First-principles data

amorphous InGaZnO4 of low density (5.24 g/cm³), O atom (neighbours Ga at 1.85 Å (which has 4 O), Zn at 1.94 Å (4 O), In at 2.15 Å (4 O); 2.47 Å from the defect) at an O vacancy (charge +2; the missing O was bonded to 1 In, 1 Ga and 1 Zn; nearest metals In at 2.3 Å, Zn at 2.4 Å, Ga at 2.8 Å, In at 3.1 Å and Ga at 3.4 Å)
functional: LAK on r²SCAN geometries
remark: such values missed their lab check; a learned potential made the glass
oxygen-17 quadrupolar coupling C_Q: 4.51 MHz
electric field gradient asymmetry parameter: 0.58

amorphous In-Ga-Zn oxide (In:Ga:Zn = 2:2:1), O atom (bonded to 1 In, 1 Ga and 1 Zn; 3.05 Å from the defect) at interstitial H (charge +1; as a hydroxyl; nearest metals In at 2.6 Å, In at 2.8 Å, In at 2.9 Å, In at 3.0 Å and Ga at 3.1 Å)
functional: LAK on r²SCAN geometries
remark: such values missed their lab check; a learned potential made the glass; the sign means little, as η is near 1
oxygen-17 quadrupolar coupling C_Q: -4.29 MHz

amorphous In-Zn oxide (In:Zn = 1:3), O atom (bonded to 1 In and 3 Zn; 3.69 Å from the defect) at interstitial H (charge +1; as a hydroxyl; nearest metals Zn at 2.5 Å, Zn at 2.5 Å, Zn at 2.6 Å, Zn at 2.6 Å and Zn at 2.6 Å)
functional: LAK on r²SCAN geometries
remark: such values missed their lab check; a learned potential made the glass; includes a lasting rearrangement of the glass
oxygen-17 quadrupolar coupling C_Q: 2.21 MHz

amorphous InGaZnO_x (In/Ga/Zn molar ratio 4/1/1), O atom (bonded to 3 In and 1 Zn; 3.83 Å from the defect) at interstitial H (charge -1; as H on metal; nearest metals In at 1.7 Å, In at 2.1 Å, In at 3.1 Å, Ga at 3.2 Å and Ga at 3.4 Å)
functional: HSE06 on r²SCAN geometries
remark: such values missed their lab check; a learned potential made the glass; usually not the lowest form at this charge
oxygen-17 quadrupolar coupling C_Q: 5.40 MHz

amorphous InGaZnO_x (In/Ga/Zn molar ratio 1/3/2), O atom (bonded to 2 In and 2 Zn; 3.72 Å from the defect) at interstitial H (charge -1; as a hydroxyl; nearest metals Zn at 2.5 Å, In at 2.7 Å, Ga at 2.8 Å, In at 2.8 Å and In at 3.0 Å)
functional: r2SCAN
remark: such values missed their lab check; a learned potential made the glass; metals trap two of the electrons, and in HSE06 such forms are almost never as stable as charge +1; includes a lasting rearrangement of the glass
oxygen-17 quadrupolar coupling C_Q: 2.50 MHz
electric field gradient asymmetry parameter: 0.67

amorphous In-Ga oxide (In:Ga = 1:1), O atom (bonded to 2 In and 1 Ga; 2.66 Å from the defect) at an O vacancy holding two H (charge +2; as one H on metal and a hydroxyl; the missing O was bonded to 1 In and 2 Ga; nearest metals In at 2.0 Å, Ga at 2.2 Å, Ga at 2.2 Å, Ga at 3.2 Å and In at 3.3 Å)
functional: LAK on r²SCAN geometries
remark: such values missed their lab check; a learned potential made the glass; the structure isn't a minimum in HSE06
oxygen-17 quadrupolar coupling C_Q: 5.03 MHz

amorphous InGaZnO_x (In/Ga/Zn molar ratio 2/1/1), O atom (bonded to 1 In, 1 Ga and 2 Zn; 2.74 Å from the defect) at interstitial H (charge -1; as H on metal; nearest metals Zn at 1.6 Å, Ga at 1.8 Å, In at 3.0 Å, In at 3.2 Å and Zn at 3.3 Å)
functional: LAK on r²SCAN geometries
remark: such values missed their lab check; a learned potential made the glass; usually not the lowest form at this charge
oxygen-17 quadrupolar coupling C_Q: 2.46 MHz